{"compound": "non-crystalline In–Ga–Zn oxide with [In]:[Ga]:[Zn] = 1:1:2", "system": "O atom (neighbours In at 2.03 Å (which has 5 O), In at 2.06 Å (4 O), Zn at 2.06 Å (5 O); 3.49 Å from the defect) at an O vacancy holding one H (charge 0; as H on metal; the missing O was bonded to 1 In and 2 Zn; nearest metals Zn at 1.8 Å, Zn at 2.2 Å, Zn at 2.8 Å, In at 3.0 Å and Zn at 3.3 Å)", "method": "HSE06 on r2SCAN geometries", "remark": "a learned potential made the glass; it may ionize in a larger cell; this form is never the stable one in HSE06", "s-projected atomic spin population (PAW sphere) [electrons]": 0.009, "np↑ − np↓ within the atomic PAW sphere [electrons]": 0.086}
{"compound": "wurtzite ZnO with Mg on 25% of the cation sites", "system": "stress-free, one quasi-random Zn36Mg12O48 cell, lowest unconstrained path found for polarization reversal in 48 formula units", "method": "r2SCAN+rVV10", "remark": "not checked against measurements", "ferroelectric switching barrier [meV per formula unit]": 61.8}
{"compound": "La4MgIr", "space_group": "F-43m", "system": "r2SCAN structure", "method": "r2SCAN + SOC", "ρλ at constant λ [×10⁻¹⁶ Ω m²]": 48.3}
{"compound": "MoCl3 adsorbed on Mo(110)", "method": "optB88-vdW//rev-vdW-DF2", "remark": "the same calculation in rev-vdW-DF2 missed its lab check; some starts fell apart, so it may be short-lived", "adsorption energy (negative values indicate binding) [eV]": -4.83, "reaction energy of formation from solid molybdenum, gaseous HCl and gaseous H₂ [eV]": -4.04}
{"compound": "O-terminated TiN(111) (1 ML of O on the sites of the next N layer, with H on one third of the O atoms)", "system": "O atom (bonded to C, and to Ti of the surface) of intact adsorbed benzaldehyde, surface concentration Γ = 1.08 nm⁻²", "method": "PBEsol ΔSCF on r2SCAN+rVV10 geometries", "remark": "not checked against measurements; an idealized termination; a bond of the surface opens", "core-level O 1s binding-energy shift (relative to O bonded to C in gaseous benzaldehyde, after adding the adsorbate-free surface's work function) [eV]": -2.75}
{"compound": "H-saturated 4H-SiC(0001) with single-bilayer steps", "system": "reaction H* + H* → H2(g) (recombinative desorption) at two neighbouring atoms of a step's edge (C-H and C-H), 2.62 nm² simulation cell", "method": "HSE06-D3(BJ)//r2SCAN+rVV10", "remark": "not checked against measurements", "reaction energy to the separated products [eV]": 4.44}
{"compound": "a-InGaZnO₄", "system": "In atom (bonded to 6 O; 2.59 Å from the defect) at interstitial H (charge +1; as a hydroxyl; nearest metals Ga at 2.3 Å, In at 2.6 Å, Ga at 2.6 Å, Zn at 2.7 Å and Ga at 2.9 Å)", "method": "r2SCAN", "remark": "not checked against measurements; a learned potential made the glass; without the cell's charged background, about 0.2 eV higher per unit of positive charge; with the core hole its sign may differ", "In 1s binding energy shift in the initial-state approximation, relative to the In mean in the pristine film [eV]": 0.24, "initial-state contribution to the In 1s binding energy shift, referenced to the same atom with no defect present [eV]": 0.26}
{"compound": "indium gallium oxide (amorphous, 1 In per 1 Ga)", "system": "Ga atom (bonded to 5 O at 1.85 to 2.34 Å), undefected host, quenched structure no. 2", "method": "r2SCAN", "remark": "such values missed their lab check; a learned potential made the glass", "⁷¹Ga NMR quadrupolar coupling parameter C_Q [MHz]": 13.5, "η (EFG)": 0.86}
{"compound": "CuAl2", "space_group": "I4/mcm", "system": "interstitial C, most stable site, C next to 4 Al, C taken from CH4 with release of H2", "method": "r2SCAN", "remark": "not checked against measurements", "dissolution energy neglecting zero-point vibrations [eV]": 2.47, "dissolution energy including zero-point vibrational energy [eV]": 1.90}
{"compound": "gaseous NiO(OH)", "system": "name: hydroxooxonickel", "method": "PBE0-D3(BJ)//ωB97X-D3(BJ)", "remark": "the doublet is spin-contaminated, so the true gap may differ much", "relative electronic energy of the doublet state (quartet = 0) [eV]": 0.27}
{"compound": "tetragonal (P42/nmc) Hf0.5Zr0.5O2", "system": "clamped to the polar phase's (111) plane at 0% biaxial strain, in its own lowest orientation, one quasi-random Hf16Zr16O64 cell", "method": "r2SCAN", "remark": "the same calculation in r2SCAN+rVV10 missed its lab check; functionals disagree widely", "direction-averaged clamped-strain static permittivity": 77.4, "out-of-plane static dielectric constant (constant strain, fourfold axis ~55° from the surface normal)": 85.7, "minimum principal value of the static relative permittivity tensor at fixed strain": 17.5, "middle principal static relative permittivity at fixed strain": 93.1, "highest principal static k value at fixed strain": 121.6}
{"compound": "clean (001) face of TiSi₂ in the C54 structure", "system": "Cl atom (in Cl2HSi; bonded to Si, and to Ti of the surface; one of 2 alike) of reacted SiHCl3 (split into Cl2HSi (on Si and Ti) and Cl (on Ti)), surface concentration Γ = 0.64 nm⁻²", "method": "r2SCAN+rVV10", "remark": "the thin slab distorts; the surface is metastable, as it has a lower form; other products may be lower", "Cl–Si bond length [Å]": 2.16, "interatomic distance of the Cl-Ti bond (adsorbate to substrate) [Å]": 2.64, "perpendicular height above the outermost heavy atom of the adsorbate-free substrate [Å]": 2.6}
{"compound": "gaseous V(OH)4⁺", "system": "cation of: tetrahydroxovanadium", "method": "ωB97M-V//ωB97X-D3(BJ)", "ground state multiplicity M": 1}
{"compound": "SiO₂ (amorphous)", "system": "one He atom, lowest-energy interstitial site of one cell, centre 3.07 Å from the nearest pristine host atom, shortest contact with the host He···O 3.07 Å", "method": "PBE0-D3(BJ) on r2SCAN+rVV10 geometries", "remark": "not checked against measurements; a learned potential made the glass", "E(host + dissolved gas) − E(host) − E(free gas) [eV]": -0.05}
{"compound": "(0001) GaN capped with Al₂O₃", "system": "O atom (bonded to 2 Al at 1.82 to 1.90 Å and 1 Ga at 1.90 Å; 1.0 Å into the amorphous Al2O3 from the interface at the Ga face (0001) of GaN) in a stack", "method": "HSE06 ΔSCF", "remark": "atoms' shifts narrowly missed their lab check; one small model of the interface; the glass has partly ordered", "ΔEB(O 1s) referenced to the average line position inside the a-Al₂O₃ layer [eV]": -0.49}
{"compound": "h-BN-like AlN with 8.33% Sc substitution on the cation sublattice, layers constrained to be planar", "system": "pinned to the wurtzite polymorph's (0001) surface mesh, biaxial in-plane strain of -3%, cation disorder from a single Al₄₄Sc₄N₄₈ SQS", "method": "LDA", "remark": "not checked against measurements", "lattice parameter a [Å]": 3.032, "cell parameter c [Å]": 4.522}
{"compound": "indium zinc oxide (amorphous, 1 In per 3 Zn)", "system": "Zn atom (bonded to 4 O; 3.30 Å from the defect) at interstitial H (charge -1; as a hydroxyl; nearest metals Zn at 2.2 Å, Zn at 2.3 Å, Zn at 2.4 Å, Zn at 2.6 Å and In at 2.8 Å)", "method": "r2SCAN", "remark": "not checked against measurements; a learned potential made the glass; it may ionize in a larger cell; metals trap two of the electrons, and in HSE06 such forms are almost never as stable as charge +1; without the cell's charged background, about 0.2 eV higher per unit of positive charge; with the core hole its sign may differ", "Zn 1s binding energy shift in the initial-state approximation, relative to the Zn mean in the pristine film [eV]": -0.06, "initial-state contribution to the Zn 1s binding energy shift, referenced to the same atom with no defect present [eV]": -0.13}
{"compound": "[Co(NO₃)(OH)(H₂O)₄] (solvent: water)", "system": "octahedral, quartet, ligand bound by 1 O; ligand, in any protonation state: nitrate", "method": "B3LYP-D4/C-PCM with no outer waters", "max. harmonic vib. freq. [cm⁻¹]": 3833}
{"compound": "ScAl", "space_group": "Pm-3m", "system": "Sc interstitial, Sc-Sc dumbbell on the Sc site, approximately along ⟨101⟩", "method": "RPBE + dilute-defect thermodynamics with r2SCAN vibrations", "remark": "not checked against measurements", "log10 of the equilibrium defect concentration per lattice site at 400 °C in the stoichiometric crystal": -26.4, "log10 of the equilibrium defect concentration per lattice site at 400 °C with 0.2 at.% excess Al": -27.8, "log10 of the equilibrium defect concentration per lattice site at 400 °C with 0.2 at.% excess Sc": -25.1}
{"compound": "GaN", "system": "migration of the Ti interstitial, path: the lowest for long-range travel within one plane, charge +3", "method": "HSE06", "remark": "the supercell may bias an open shell's anisotropy; not checked against measurements", "rate of change of the diffusion barrier with equibiaxial tensile strain in the (001) plane [meV/%]": -44, "(∂Em/∂ε)_min over orientations, uniaxial stress along [100], tension positive [meV/%]": -116, "max. dE_m/dε over orientations (uniaxial stress ∥ [100], tensile ε > 0) [meV/%]": 66}
{"compound": "reaction of HF₂⁻(aq) with the low-k SiOCH model cluster Si(CH₃)₂(OH)-CH₃ that cleaves the Si–C bond", "system": "direct mechanism with no adduct intermediate, 3 additional explicit waters, etchant concentration 1 mol/L", "method": "ωB97M-V/SMD//B3LYP-D4", "remark": "this method missed its lab check; B3LYP-D4 and ωB97M-V disagree, so the saddle may be misplaced", "Gibbs energy of activation at 25 °C taken as the largest increase from the reactants or any preceding minimum [kJ mol⁻¹]": 159.4, "log10 of the Eyring rate constant per bond (s⁻¹) at 25 °C and 1 M etchant": -15.1, "Eyring log(k2/M⁻¹ s⁻¹) per bond at 25 °C and infinite dilution": -15.1}
{"compound": "gaseous Ag(dmp)", "system": "dmp: 3-dimethylaminopropyl", "method": "ωB97M-V//PBE0-D3(BJ)", "electronic ground-state spin multiplicity": 1}
{"compound": "gaseous Ru(CO)2(CNMe)⁺", "system": "doublet, cation of: dicarbonyl(methyl isocyanide)ruthenium", "method": "ωB97X-D3(BJ)", "energy of zero-point vibrations [eV]": 1.771}
{"compound": "hydroxylated monoclinic ZrO₂(-111) with 4.5 bridging OH nm⁻²", "system": "reaction Mo(C6H6)2 → Mo(C6H6)* + C6H6, 1.33 nm² periodic slab model", "method": "HSE06-D3(BJ)//r2SCAN+rVV10", "remark": "r2SCAN+rVV10 missed its lab check on barriers; a lower path may exist; a structure isn't fully relaxed; from a constrained structure, not a true saddle", "ΔETS (vs. separated reactants) [eV]": 1.12}